Simulation summary

At the r2SCAN+rVV10 level, cluster of 5 Pd atoms on Pt(111) (most stable isomer not lying flat on the surface) (remark: the program warned about an electronic state) shows a minimum Pd-Pd interatomic distance in the cluster of 2.60 Å, a nearest-neighbor distance to a surface Pt atom of 2.59 Å, a net Bader charge of the cluster of 0.34 e, a Hirshfeld-partitioned net spin moment on the supported cluster of 0.0 μ_B and a binding energy of the cluster to the surface, relative to the free cluster in the same frozen geometry (positive if bound) of 9.83 eV.